1. Ba2ZrTiO6 in P4mm, neutral O vacancy (next to 2 Zr), 40-atom cell: HSE06 theoretical HOMO-LUMO energy gap ΔE_HL 0.000 eV
2. rhombohedral Sn3Hf3N8 in R-3m, Sb_Sn (6-fold site), sublattice concentration 1/6: PBEsol theoretical HOMO-LUMO energy gap ΔE_HL 0.000 eV
3. Pb2SeTe in R-3m, neutral Se vacancy, 28-atom cell: HSEsol theoretical HOMO-LUMO energy gap ΔE_HL 0.605 eV
4. trigonal AlGaNP in P3m1, v_N^{×} (next to 4 Al), -1% biaxial epitaxial strain on (0001) (ordered-phase indexing), 32-atom simulation cell: RPBE theoretical HOMO-LUMO energy gap ΔE_HL 0.000 eV
5. monoclinic Ga2InP2As in Cm, v_As^{×}, supercell size: 36 atoms: LDA theoretical HOMO-LUMO energy gap ΔE_HL 0.000 eV
6. WMoS2Se2 in Pm, Ta substituting for Mo (site 2 of 2), 1 in 4: HSE03 theoretical HOMO-LUMO energy gap ΔE_HL 0.000 eV
7. AsSb3Se3Te3 in Cm: PBE+D3(BJ) theoretical HOMO-LUMO energy gap ΔE_HL 0.078 eV
8. tetragonal PbCaTe2 in P4/mmm, Pb_Ca^{×}, supercell size: 32 atoms: HSE06 theoretical HOMO-LUMO energy gap ΔE_HL 1.587 eV
9. orthorhombic PdHfSi in Pnma, As_Si, 12.5% As doping: PBEsol theoretical HOMO-LUMO energy gap ΔE_HL 0.000 eV
10. trigonal ordered KSn0.5Ge0.5Sb in P3m1, Bi_Sn (site 1 of 2), sublattice concentration 1/8: optB86b-vdW (remark: doubtful: the moment doesn't fit the electron count, so bands are partly filled on this k-mesh) theoretical HOMO-LUMO energy gap ΔE_HL 0.000 eV
11. trigonal ordered AlAs0.5Sb0.5 in P3m1, Al_As^{×} (site 2 of 3), supercell size: 48 atoms: PBEsol theoretical HOMO-LUMO energy gap ΔE_HL 0.000 eV
12. hexagonal ordered Ge0.75Si0.25 in P-6m2, Sb_Si, 12.5% Sb doping: LDA theoretical HOMO-LUMO energy gap ΔE_HL 0.000 eV
13. Ge7Si5 in P1, neutral Ge vacancy (next to 2 Ge and 2 Si), 36-atom cell: LDA theoretical HOMO-LUMO energy gap ΔE_HL 0.000 eV
14. AlPO4 in I-4, neutral Cu interstitial, under -1.5% of biaxial strain in the (001) plane, 48-atom cell: HSE06 theoretical HOMO-LUMO energy gap ΔE_HL 1.135 eV, total magnetization of the cell 1 Bohr magnetons, largest local magnetic moment (spin contribution) 0.217 Bohr magnetons
15. InGaAsSb in R3m: r²SCAN+D3(BJ) theoretical HOMO-LUMO energy gap ΔE_HL 0.000 eV
16. rhombohedral ordered Mg0.5Hg0.5Se0.5Te0.5 in R3m: PBE+D3 theoretical HOMO-LUMO energy gap ΔE_HL 0.000 eV
17. AlIn3P2AsSb in Pm: LDA (remark: doubtful: the k-points may have missed a band edge, or a crossing of bands) theoretical HOMO-LUMO energy gap ΔE_HL 0.131 eV
18. trigonal ordered Hf0.25Zr0.25Ti0.5S2 in P3m1: PBE theoretical HOMO-LUMO energy gap ΔE_HL 0.051 eV
19. trigonal ordered HfS0.5Se1.5 in P3m1, Bi_S, sublattice concentration 1/4: PBE+D3(BJ) theoretical HOMO-LUMO energy gap ΔE_HL 0.000 eV
20. triclinic In7As4Sb3 in P1, Sn_Sb (site 1 of 2), sublattice concentration 1/6: revPBE theoretical HOMO-LUMO energy gap ΔE_HL 0.000 eV
21. rhombohedral GeSb2S2Te2 in R3m: HSEsol theoretical HOMO-LUMO energy gap ΔE_HL 0.105 eV
22. rhombohedral InSbSeTe2 in R3m, Te_In^{×}, supercell size: 35 atoms: PBE+D3(BJ) theoretical HOMO-LUMO energy gap ΔE_HL 0.000 eV
23. trigonal AlYScN3 in P3m1: PBEsol theoretical HOMO-LUMO energy gap ΔE_HL 0.179 eV
24. 2H-MoTe2 in P63/mmc, In substituting for Mo, 12.5% In: PBE theoretical HOMO-LUMO energy gap ΔE_HL 0.000 eV